DFT results

ZnCO$_3$ (space group Pnma, No. 62)
functional: DFT (r2SCAN)
zinc phonon band centre: 161 cm-1
carbon phonon band centre: 1013 cm-1
oxygen phonon band centre: 528 cm-1

CaMg$_2$WN$_4$ (space group Pmn2$_1$, No. 31)
functional: DFT (r2SCAN)
calcium phonon band centre: 225 cm-1
magnesium phonon band centre: 314 cm-1
tungsten phonon band centre: 200 cm-1
nitrogen phonon band centre: 536 cm-1

BiCrNbO$_6$ (space group Cmm2, No. 35)
functional: r2SCAN+U
phonon band center: 351 cm-1
Debye temperature from the first moment of the phonon density of states: 674 K
largest gap in the vibrational density of states (VDOS): 13 cm-1
zero-point energy correction: 65.3 meV atom⁻¹
constant-volume specific heat capacity at 298 K: 0.385 J g⁻¹ K⁻¹

SrCa$_4$S$_5$ (space group C2/m, No. 12)
functional: DFT (r2SCAN)
strontium phonon band centre: 132 cm-1
calcium phonon band centre: 182 cm-1
sulfur phonon band centre: 212 cm-1